Calculated properties

r²SCAN on PBEsol geometries gives interstitial nitrogen atom at the 1/2⟨111⟩ screw dislocation in molybdenum (space group Im$\bar{3}$m, #229) (b = 1/2⟨111⟩, ξ ∥ ⟨111⟩, defect repeated periodically every 8.1 Å along the line) (remark: this method missed its lab check in other metals) a dislocation binding energy E$_b$ (E$_b$ > 0 means attraction) of 1.41 eV.